Computed values

| compound | symmetry | method | density-of-states mass of conduction electrons [m0] | effective density of states in the conduction band at room temperature [cm^-3] | energy separation to the next conduction band of the same spin [eV] | separation between the spin-up and spin-down conduction band minima [eV] | mdh* [m0] | effective DOS Nv (T = 300 K) [cm^-3] |
|---|---|---|---|---|---|---|---|---|
| triclinic C12H20Cl2CuN4O12 | P-1 | r2SCAN+rVV10 | 16 | 1.6e+21 | 1.69 | 1.66 | 11 | 9.5e+20 |